Simulation summary

formula & case & method & remark & ⁶⁷Zn quadrupole coupling C_Q (eQV_zz/h) [MHz] & electric field gradient asymmetry parameter \\
\hline
melt-quenched amorphous InGaZnO$_4$ (quench rate 3 K/ps) & Zn atom (neighbours O at 1.93, 1.99 and 2.00 Å; H at 1.66 Å; nearest metal Zn at 2.58 Å; 1.66 Å from the defect) at an O vacancy holding one H (charge -1; as H on metal; the missing O was bonded to 1 In, 1 Ga and 1 Zn; nearest metals In at 1.7 Å, Ga at 1.8 Å, Zn at 2.1 Å, Zn at 2.8 Å and Ga at 3.1 Å) & HSE06 on r²SCAN geometries & such values missed their lab check; a learned potential made the glass; metals trap two of the electrons, and in HSE06 such forms are almost never as stable as charge +1 & 15.0 & 0.52 \\